Calculated properties

## AgPt2Mg6 (P-3m1, #164), (10-11)-oriented surface, 14.4 Å thin film
HSE06 results
work function: 3.69 eV

## NbCrTe5 (P21/m), (001) surface, 20.1 Å film
HSE06 results
work function: 4.57 eV

## TiSn2TaS8, neutral S vacancy (next to 2 Sn and 1 Ti) in a sheet, 36-atom cell
r²SCAN results
work function: 5.77 eV

## Pd5Mo (Cmmm, #65), (010)-oriented surface, 11.6 Å thin film
PBEsol results
work function: 4.73 eV

## VHfO4 (P21/c, #14), (001)-oriented surface, 4.9 Å thin film
PBEsol results
work function: 5.23 eV

## Ta2PtS6 (C2/m, #12), nanosheet, number of layers: 1
r²SCAN results
work function: 5.65 eV

## HgTi (P4/mmm, #123), (110)-oriented surface, 12.7 Å thin film
MVS results
work function: 4.05 eV

## NiRhCaSi2 (I-4m2, #119), (100)-oriented surface, 4.0 Å thin film
LDA results
work function: 4.27 eV